non-crystalline HfO2 carrying 6.7 OH per nm² of surface, intact adsorbed GaMe3, surface concentration Γ = 0.84 nm⁻² by r2SCAN on r2SCAN+rVV10 geometries (remark: one small patch, and a learned potential made the glass) => shift of the vacuum level by the adsorbate (relative to the adsorbate-free surface) 0.59 eV
rock salt GaN with Sc on 66.7% of the cation sites, stress-free, one quasi-random Sc32Ga16N48 cell by r2SCAN (remark: the same calculation in HSE06 missed its lab check) => calculated band gap (counting any defect levels) 1.16 eV
β-N4Si3, Ge dopant on a N site (Ge_N), charge 0, spin 1/2, on the N site with 3 Si at a mean 1.73 Å, about C3h symmetry, nucleus: Si with 3 N at 1.71 to 1.73 Å and 1 Ge at 2.14 Å, 2.14 Å from the atom with the most spin, mean of 3 alike by PBEsol on HSE06 geometries (remark: this charge is never the stable one) => net spin on the atom (in its Voronoi cell) 0.034 electrons
zinc-blende InAs (F-43m), Zr on In's site, charge +1, no free-carrier scattering, 1e20 defects/cm³ by HSE06 (partly with r2SCAN force constants) + T-matrix and Boltzmann transport (remark: the same calculation in r2SCAN missed its lab check on dopants that give free carriers; the defect's scattering is probably a little low) => reduction of the lattice thermal conductivity at 300 K 38 %, added thermal resistivity at 300 K 22 m K/kW